First-principles data

At the binary-encounter-Bethe (BEB) theory on G0W0 levels//ωB97X-D3(BJ) level, gaseous Ge(OMe)2 (name: dimethoxogermanium) (remark: this method missed its lab check) shows a peak total electron-impact ionization cross section of 13.1 Å².

According to binary-encounter-Bethe (BEB) theory on G0W0 levels//ωB97X-D3(BJ), gaseous Ir(C5Me5)(C2H4) (name: (ethylene)(pentamethylcyclopentadienyl)iridium) (remark: not checked against measurements) has a peak total electron-impact ionization cross section of 42.2 Å² and an electron energy at the peak of the ionization cross section of 69 eV.

According to binary-encounter-Bethe (BEB) theory on G0W0 levels//ωB97X-D3(BJ), gaseous BBr3 (name: boron tribromide) (remark: this method missed its lab check) has a peak total electron-impact ionization cross section of 14.2 Å².

At the binary-encounter-Bethe (BEB) theory on G0W0 levels//ωB97X-D3(BJ) level, gaseous ReS (name: rhenium monosulfide) (remark: not checked against measurements; a ground state's spin is unsure) shows a peak total electron-impact ionization cross section of 11.2 Å² and an electron energy at the peak of the ionization cross section of 58 eV.